TiSi (titanium monosilicide) (space group Pnma, No. 62), unsupported Ø 1.02 nm nanowire with [100] axial orientation, made, 36 atoms per unit cell, composition Ti18Si18 | RPBE on rescaled r2SCAN geometries (remark: not checked against measurements) | E − E_bulk per atom at 0 K 0.701 eV per atom | effective surface energy γ_eff at 0 K (excess energy per nominal area) 1.90 J m⁻²
β-Si3N4(0001) surface with 6.0 NH2 and 6.0 NH groups per nm², N atom (in C2H7NSi; bonded to 2 C and Si) of the adsorbed product of the step N-SiH(NMe2)2* + H → N-SiH(NMe2)* + HNMe2 (earlier: SiH(NMe2)3 binds at N-H and loses NMe2 as HNMe2), adsorbate coverage of 0.67 per nm² | PBEsol ΔSCF on r2SCAN+rVV10 geometries (remark: not checked against measurements; the product may have lower forms) | N 1s core-electron binding energy shift (ΔCEBE) from N attached to 2 C and one Si in gaseous (Me2N)3SiH -1.03 eV
amorphous Ga-Zn oxide (Ga:Zn = 1:5), O atom (bonded to 1 Ga and 3 Zn at 1.92 to 2.13 Å), defect-free, quenched sample 5 | LAK on r2SCAN geometries (remark: such values missed their lab check; a learned potential made the glass; the sign means little, as η is near 1) | C_Q(¹⁷O) -3.77 MHz
V2AlC (vanadium aluminum carbide) (space group P6_3/mmc, No. 194), bound Cl–vacancy pair, with the vacancy on the Al site,, chlorine absorbed from gaseous Cl2 at a site bordered by 3 V, counting the cost of creating the vacancy by moving one Al to its elemental phase | r2SCAN (remark: not checked against measurements) | solution energy E_sol excluding zero-point energy 2.50 eV | dissolution energy including zero-point vibrational energy 2.54 eV
InGaZnO4 in a low-density amorphous state at 5.24 g/cm³, O atom (bonded to 1 In, 1 Ga and 1 Zn; 2.77 Å from the defect) at interstitial H (charge +1; as a hydroxyl; nearest metals Zn at 2.5 Å, Zn at 2.6 Å, Ga at 3.3 Å, Zn at 3.4 Å and In at 3.4 Å) | HSE06 on r2SCAN geometries (remark: such values missed their lab check; a learned potential made the glass; includes a lasting rearrangement of the glass) | C_Q(¹⁷O) 5.74 MHz
rearranged OH-bearing amorphous SiO2 surface at an adsorbed HCl coverage of 0.7 nm⁻², in-plane supercell area: 1.45 nm2 | r2SCAN+rVV10 (remark: a rebuilt layer, which a real surface needn't reach; one patch of a glass that a learned potential made) | vacuum level offset between the modified and unmodified surfaces (modified minus unmodified), referenced to the bulk-like region of the slab 0.35 eV
reconstructed m-HfO2(001) (initially bare) with 5.7 per nm² of O→2 Cl substitutions, recoil ejection of HfCl4 from the surface, kick along the outward normal to the entire HfCl4 group with the ligands it shares with neighbours, 1 Hf–O and 2 Cl–Hf surface bonds, Hf 1.98 Å beneath the top atom, cell area 1.06 nm², 0 K | PBEsol on r2SCAN geometries (remark: not checked against measurements) | frozen-fragment dissociation energy for loss of neutral HfCl4 3.91 eV
amorphous phase of In-Ga-Zn-O with 4:1:1 cation stoichiometry, Zn atom (neighbours O at 1.91, 2.02, 2.16 and 2.16 Å; H at 1.73 Å; nearest metal In at 2.98 Å; 1.73 Å from the defect) at an O vacancy with one H 3.6 Å away (charge -1; as H on metal; the missing O was bonded to 2 In, 1 Ga and 1 Zn; the metals nearest to the vacant site are Zn at 1.8 Å, In at 1.8 Å, Zn at 2.5 Å, In at 2.7 Å and In at 3.5 Å) | LAK on r2SCAN geometries (remark: such values missed their lab check; a learned potential made the glass; it may ionize in a larger cell; metals trap two of the electrons, and in HSE06 such forms are almost never as stable as charge +1; the sign means little, as η is near 1) | C_Q (e²qQ/h) of ⁶⁷Zn 19.6 MHz | ηQ 0.88
In-substituted ZnSe (F-43m, Zn-site dopant fraction 6.25%, dopant concentration 1.4×10²¹ cm⁻³), neutral dopants in a periodic supercell, undoped r2SCAN lattice parameters, without SOC | HSE06 on r2SCAN geometries (remark: not checked against measurements; unreliable, as the coarse k-mesh may polarize the carriers falsely; its carriers are neither clearly free nor bound) | supercell magnetic moment per dopant atom 1 μ_B | magnetic moment of the indium atom 0.31 μ_B | magnetic moment on the atoms neighboring In 0.36 μ_B
a-HfO2/a-In2O3 stack, In vacancy with added 3 H (charge 0; 3.4 Å into the amorphous In2O3 from the interface; nearest its centre are H at 0.6 Å, O at 1.4 Å and H at 1.8 Å) in a stack | PBEsol on HSE06 geometries (remark: atoms' shifts narrowly missed their lab check; one small model of the interface; includes a wider rearrangement of the stack) | Hf 4f ΔBE due to the defect (initial state, single atom, r = 2.9 Å from the defect centre) -0.25 eV | O 1s ΔBE due to the defect (initial state, single atom, r = 2.9 Å from the defect centre) -0.22 eV | In 3d ΔBE due to the defect (initial state, single atom, r = 2.9 Å from the defect centre) 0.23 eV | defect-induced In 3d BE shift without final-state effects (one atom 3.8 Å from the defect center, 3rd highest signed value of the 3 site types there) -0.02 eV | initial-state In 3d binding-energy shift caused by the defect, mean over 2 atoms 3.8 Å from the defect's centre, the 2nd highest in value of 3 sorts there 0.17 eV | initial-state In 3d BE shift due to the defect for the atom with the highest of 3 distinct values 3.8 Å from its center 0.31 eV
erbium-doped ZrO2 in the polar Pca2_1 phase, Er on 6.25% of cation sites with compensating V_O on 1.56% of O sites, (111) film biaxially strained by -2%, one Zr30Er2O63 SQS, P reversal in 32 f.u., lowest path found, path unconstrained | r2SCAN+rVV10 (remark: 4f levels left out) | volume per cation at the transition state 33.69 Å^3 | calculated bandgap energy (at the transition state) 4.10 eV
second reaction intermediate for cleavage of the Si–N bond in Si(NHSiH3)2(NH2)-NH2 (silicon nitride cluster model) by H2PO4⁻ in aqueous solution, 3 further explicit waters, etchant at 1 mol/L, associative path; at this point: adduct | B3LYP-D4/C-PCM | Si–N_LG distance (LG: leaving group) 2.058 Å | Si-O bond length (entering group) 1.782 Å | angle between the newly formed bond and the leaving-group bond 178 degrees
HfB2 (hafnium diboride) (space group P6/mmm, No. 191), bound C–vacancy pair, with the vacancy on the Hf site, | r2SCAN+rVV10 on rescaled r2SCAN geometries (remark: not checked against measurements) | log10 of the vacancy-to-host-atom ratio at which half of the carbon is trapped at 100 °C -19.7 | log10 of the vacancy-to-host-atom ratio at which half of the carbon is trapped at 400 °C -11.6 | log10 of the vacancy-to-host-atom ratio at which half of the carbon is trapped at 800 °C -7.9
Sn-substituted GaAs (F-43m, As-site dopant fraction 6.25%, dopant concentration 1.4×10²¹ cm⁻³), periodically doped with neutral impurities, r2SCAN cell parameters from before doping | r2SCAN | ⟨Δa/a⟩ expected on full cell relaxation 0.556 % | ratio of linear lattice strain to dopant concentration, ε/N 4.05 Å^3
adsorbate-free GaN(10-10), gain peak (mostly the symmetric C-H stretch of CH3 bonded to N; the higher in wavenumber of 2 such) in the infrared difference spectrum (after less before, reacting groups only, field normal to the surface, 20 cm-1 line width) of the step Hf(NMe2)4 → Hf(NMe2)3* + NMe2*, slab model with a cell area of 1.0 nm² | r2SCAN+rVV10 (remark: not checked against measurements; the product may have lower forms) | infrared intensity per cell of a single line as high as the gain peak 50 km/mol
Si (silicon), defect pair of S on a lattice site and Ge on a lattice site, charge +1, spin 1/2, about C3v symmetry, nucleus: Ge with 3 Si at 2.36 Å, part of the defect and with the most spin | DD-PBE0 on HSE06 geometries | ∫(ρ↑ − ρ↓) dV over the atom's Voronoi cell 0.294 electrons